First-principles data

At the DD-r²SCANH level, AlPO4 [P42/mnm] shows a theoretical bandgap of 10.65 eV. In the lab, AlPO4 (phase not stated) shows an optical gap of 8.1 eV.

According to r²SCAN, Cu1 K3 Sb2 [P2_1, no. 4] has a net magnetic moment μ of 0.00 μ_B/atom.

At the r²SCAN+U+rVV10 level, Co1 F12 Mo2 [P-1, no. 2] shows a theoretical density of 4.11 g/cc and a decomposition energy (negative if stable) of 8 meV/atom.

At the r²SCAN level, Mn1 Nb1 Ni1 Ti1 [F-43m, no. 216] shows a maximum local magnetic moment of 0.76 Bohr magnetons, a μ_0M_s of 0.00 T, an absolute value of the spin polarization at EF of 0.00 % and a magnetic energy difference ΔE = E_other − EFM (lowest-energy other order) of -32.7 meV per magnetic atom.

According to r²SCAN, the (10-1) surface of Fe7Co3Al10 [P2/m] has a γ_surf of 2.19 J/m².

According to r²SCAN+U, NiMnCr2O6 [R3] (along: 0 0 1) has an ideal tensile strength along the c axis of 39.2 GPa and a tensile strain at maximum stress of 18 %.

At the r²SCAN level, Ba1 Co1 N1 [Pnma, no. 62] shows a formation energy from the elements of -0.55 eV atom⁻¹.

According to PBEsol+DMFT at 600 K, paramagnetic, Co1 La1 N1 [P4_2/mmc, no. 131] (double counting: following, bands: pbesol, kelvin: 600) has a paramagnetic DMFT band gap of 0.0 eV, a DMFT mass enhancement 1/Z of 2.22, a DMFT Sommerfeld coefficient Cel/T per formula unit of 19.9 mJ/(mol K²), a largest long-lived local moment of the paramagnet along a single axis from dynamical mean-field theory of 0.74 Bohr magnetons and a largest instantaneous local magnetic moment along one axis from DMFT of 1.61 Bohr magnetons.

According to r²SCAN, the (12-32) surface of C2 Ca1 [R-3m, no. 166] has a γ_surf of 0.42 J/m².

At the r²SCAN+U level, Fe1 O12 Ti5 [F222, no. 22] shows a net magnetic moment μ of 0.00 μ_B/atom.

At the r²SCAN level, Zn4MoN4 [P1] shows a formation energy from the elements of -0.28 eV atom⁻¹.

According to r²SCAN, Ba4Lu2O4(O2)3 [C2/m] has a theoretical density of 6.84 g/cc and a cohesive energy of 5.41 eV atom⁻¹.

According to r²SCAN, Fe2 Mg1 Zr2 [P4/mbm, no. 127] has a net magnetic moment μ of 0.70 μ_B/atom.

At the r²SCAN level, B1 Co2 Fe2 [Pmmn, no. 59] shows a net magnetic moment μ of 1.49 μ_B/atom.

According to r²SCAN, Ti2Ru2Si [P-3m1] has a theoretical density of 7.80 g/cc, a decomposition energy (negative if stable) of 46 meV/atom, a cohesive energy of 6.18 eV atom⁻¹ and a total density of states (TDOS) at EF of 0.13 per eV per atom.

According to HSE, Cd1 Fe2 Te4 [Pmn2_1, no. 31] has a theoretical minimum direct energy gap of 1.29 eV and a theoretical band gap with SOC of 1.16 eV.

At the the RPA on the bulk modulus (on r²SCAN's orbitals) level, B1 Re1 Ta1 [P-62m, no. 189] shows a random phase approximation (RPA) bulk modulus B of 320 GPa.

At the r²SCAN+rVV10 level, Cu1 Se1 [P-3m1, no. 164] shows a formation energy from the elements of -0.19 eV atom⁻¹. Measurements on Cu1 Se1 (P63/mmc) find a formation enthalpy of -0.205 eV/atom (298 K).

According to GGA-PBEsol, the (1 1 1) surface of Be1 Fe4 Si1 V2 [P4/mmm, no. 123] (spin-restricted) has an electron work function of 4.25 eV.

At the r²SCAN level, NiAs-type RhBi shows a theoretical density of 12.32 g/cc, a decomposition energy (negative if stable) of -27 meV/atom, a cohesive energy of 4.05 eV atom⁻¹ and a total density of states (TDOS) at EF of 0.59 per eV per atom. In experiments on RhBi (P63/mmc), the density is 12.5 g/cm³ (X-ray).

According to r²SCAN, MnNi3Si8 [Pm-3m] has a formation energy from the elements of -0.31 eV atom⁻¹.

According to r²SCAN+U, Ga1 O6 V3 [Ia-3, no. 206] has a G of 88 GPa and an E of 233 GPa.

At the r²SCAN level, transjordanite (Ni2P) shows a net magnetic moment μ of 0.00 μ_B/atom.

According to r²SCAN+rVV10, Sn5 Te4 [P4/nmm, no. 129] has a formation energy from the elements of -0.23 eV atom⁻¹.

At the r²SCAN level, Si2 W5 [R-3m, no. 166] shows a net magnetic moment μ of 0.00 μ_B/atom.

At the r²SCAN+rVV10 level, Br2 I2 Ir1 [P-1, no. 2] shows a formation energy from the elements of -0.25 eV atom⁻¹.

According to G₀W₀@r²SCAN, before the exciton, In1 O4 V1 [Cmcm, no. 63] has a one-shot GW bandgap before subtracting the exciton binding energy of 5.36 eV.

According to r²SCAN+U+rVV10, N2 O6 Ti1 [P-31c, no. 163] has a cell volume per atom of 11.2 Å³/atom.

According to r²SCAN+rVV10, Mo1 Se1 [Pmm2, no. 25] (spin-restricted) has a theoretical bandgap of 0.00 eV.

At the HSE level, Ge1 O4 Re1 [Cmmm, no. 65] shows a theoretical minimum direct energy gap of 1.91 eV.

According to r²SCAN, the (0001) surface of C2 Mg19 N7 O1 S2 Sb1 [P6_3/mmc, no. 194] has an ionization potential of 5.20 eV.

At the r²SCAN level, Cr3 Mg2 S8 V1 [R-3m, no. 166] shows a theoretical density of 3.20 g/cc, a decomposition energy (negative if stable) of 19 meV/atom and a cohesive energy of 4.27 eV atom⁻¹.